Simulation summary

| compound | symmetry | system | functional | ionization energy [eV] |
|---|---|---|---|---|
| orthorhombic LiGe$_2$N$_3$ | Cmc2$_1$ | (110) face | r2SCAN+rVV10 | 5.91 |
| monoclinic Ca$_2$BiF (calcium bismuth fluoride) | P2$_1$/c | (001) face | r2SCAN+rVV10 | 3.51 |